Formula	Space group	Theory	Result	lab value
tetragonal Cs3Sn2Br5Cl2	I4/mmm, no. 139	r²SCAN+rVV10 shifted to the HSE06 gap	long-wavelength refractive index 2.21; high-frequency dielectric constant 4.89; index of refraction at 589 nm 2.45; static electronic birefringence 0.348; birefringence (λ = 589 nm) 0.468; photon energy at which the direct absorption coefficient reaches 1 μm⁻¹ 1.30 eV	-
monoclinic CaRuF5	P21/c, no. 14	r²SCAN shifted to the HSE06 gap	long-wavelength refractive index 1.59; high-frequency dielectric constant 2.52; index of refraction at 589 nm 1.62; static electronic birefringence 0.056; birefringence (λ = 589 nm) 0.086; V-number 24	-
cubic NaRa4B3N6	Im-3m, no. 229	r²SCAN shifted to the HSE06 gap	long-wavelength refractive index 2.01; high-frequency dielectric constant 4.04; index of refraction at 589 nm 2.07; photon energy at which the direct absorption coefficient reaches 1 μm⁻¹ 3.90 eV; computed offset of the absorption onset above the band gap 1.40 eV; photon energy at which the direct absorption coefficient reaches 10 μm⁻¹ 4.37 eV	-
cubic RbAmO3	Pm-3m, no. 221	r²SCAN shifted to the HSE06 gap	long-wavelength refractive index 2.41; high-frequency dielectric constant 5.82; index of refraction at 589 nm 2.66; photon energy at which the direct absorption coefficient reaches 1 μm⁻¹ 2.51 eV; computed offset of the absorption onset above the band gap 0.11 eV; photon energy at which the direct absorption coefficient reaches 10 μm⁻¹ 2.66 eV	-
monoclinic C6H7N3O	C2/c, no. 15	r²SCAN+rVV10 shifted to the HSE06 gap	long-wavelength refractive index 1.79; high-frequency dielectric constant 3.19; index of refraction at 589 nm 1.83; static electronic birefringence 0.337; birefringence (λ = 589 nm) 0.384; V-number 23	-
C9H9F3N4O4	P-1	r²SCAN+rVV10 shifted to the HSE06 gap	long-wavelength refractive index 1.68; high-frequency dielectric constant 2.81; index of refraction at 589 nm 1.71; static electronic birefringence 0.334; birefringence (λ = 589 nm) 0.377; V-number 26	-
InCrSe3	Cmc21	r²SCAN+rVV10 shifted to the HSE06 gap	long-wavelength refractive index 3.06; high-frequency dielectric constant 9.36; index of refraction at 589 nm 4.02; static electronic birefringence 0.292; birefringence (λ = 589 nm) 0.296; photon energy at which the direct absorption coefficient reaches 1 μm⁻¹ 1.66 eV	-
β-SiBr4	-	r²SCAN+rVV10 shifted to the HSE06 gap	long-wavelength refractive index 1.80; high-frequency dielectric constant 3.24; index of refraction at 589 nm 1.83; static electronic birefringence 0.005; birefringence (λ = 589 nm) 0.006; V-number 35	-
rhombohedral Rb2TlGa3F12	R-3m, no. 166	r²SCAN shifted to the HSE06 gap	long-wavelength refractive index 1.51; high-frequency dielectric constant 2.28; index of refraction at 589 nm 1.52; static electronic birefringence 0.018; birefringence (λ = 589 nm) 0.020; V-number 57	-
monoclinic K2Y2NpS6	C2/m, no. 12	r²SCAN+rVV10 shifted to the HSE06 gap	long-wavelength refractive index 2.09; high-frequency dielectric constant 4.36; index of refraction at 589 nm 2.17; static electronic birefringence 0.153; birefringence (λ = 589 nm) 0.185; V-number 18	-
rhombohedral NdOF	R-3m, no. 166	r²SCAN shifted to the HSE06 gap	long-wavelength refractive index 1.81; high-frequency dielectric constant 3.28; index of refraction at 589 nm 1.83; static electronic birefringence 0.030; birefringence (λ = 589 nm) 0.032; V-number 52	NdOF (phase not stated): refractive index 1.82 (at 589 nm)
elpasolite Cs2NaYCl6	-	r²SCAN+rVV10 shifted to the HSE06 gap	long-wavelength refractive index 1.67; high-frequency dielectric constant 2.80; index of refraction at 589 nm 1.70; V-number 46; photon energy at which the direct absorption coefficient reaches 1 μm⁻¹ 6.69 eV; computed offset of the absorption onset above the band gap 0.17 eV	-
triclinic CuPtF6	P-1, no. 2	r²SCAN shifted to the HSE06 gap	long-wavelength refractive index 1.80; high-frequency dielectric constant 3.23; index of refraction at 589 nm 1.84; static electronic birefringence 0.050; birefringence (λ = 589 nm) 0.059; V-number 22	-
orthorhombic Am2(CO3)2(C2O4)·2H2O	Amm2, no. 38	r²SCAN shifted to the HSE06 gap	long-wavelength refractive index 1.56; high-frequency dielectric constant 2.43; index of refraction at 589 nm 1.58; static electronic birefringence 0.018; birefringence (λ = 589 nm) 0.030; V-number 34	-
triclinic Li6Be3(BO3)4	P-1, no. 2	r²SCAN shifted to the HSE06 gap	long-wavelength refractive index 1.58; high-frequency dielectric constant 2.50; index of refraction at 589 nm 1.59; static electronic birefringence 0.056; birefringence (λ = 589 nm) 0.057; V-number 82	-
cubic LiCu3ZrSe4	P-43m, no. 215	r²SCAN shifted to the HSE06 gap	long-wavelength refractive index 2.52; high-frequency dielectric constant 6.36; index of refraction at 589 nm 2.72; V-number 9.2; photon energy at which the direct absorption coefficient reaches 1 μm⁻¹ 2.90 eV; computed offset of the absorption onset above the band gap 0.23 eV	-